Nb2VTe4Se2 [P3m1, no. 156]
functional: r2SCAN+rVV10
sizes of spin moments (with spin-orbit coupling, Nb): 0.51 μB
sizes of spin moments (with spin-orbit coupling, V): 1.38 μB
sizes of spin moments (with spin-orbit coupling, Se): 0.15 μB
net spin moment (with spin-orbit coupling): 2.75 μB per formula unit

HfMnCo2Ir2Al2 [P-4m2]
functional: DFT (r2SCAN)
sizes of spin moments (with spin-orbit coupling, Mn): 3.35 μB
sizes of spin moments (with spin-orbit coupling, Co): 1.23 μB
net spin moment (with spin-orbit coupling): 5.06 μB per formula unit

EuPaP2 [R-3m, no. 166]
functional: DFT (r2SCAN)
sizes of spin moments (with spin-orbit coupling, Eu): 6.65 μB

Mn2CoSn3 [Cmmm, no. 65]
functional: DFT (r2SCAN)
sizes of spin moments (with spin-orbit coupling, Mn): 3.46 μB
sizes of spin moments (with spin-orbit coupling, Co): 1.66 μB
net spin moment (with spin-orbit coupling): 8.02 μB per formula unit

TlMoCl6 [R-3m, no. 166]
functional: r2SCAN+U+rVV10
sizes of spin moments (with spin-orbit coupling, Mo): 0.78 μB
net spin moment (with spin-orbit coupling): 0.99 μB per formula unit

Hf3FeAl12 [P4/mmm]
functional: DFT (r2SCAN)
sizes of spin moments (with spin-orbit coupling, Fe): 2.06 μB

SrEu(OH)2I2 [Cm, no. 8]
functional: DFT (r2SCAN)
sizes of spin moments (with spin-orbit coupling, Eu): 6.71 μB
net spin moment (with spin-orbit coupling): 6.98 μB per formula unit

TaNi2Ru [P4/mmm, no. 123]
functional: DFT (r2SCAN)
sizes of spin moments (with spin-orbit coupling, Ni): 0.27 μB
net spin moment (with spin-orbit coupling): 0.55 μB per formula unit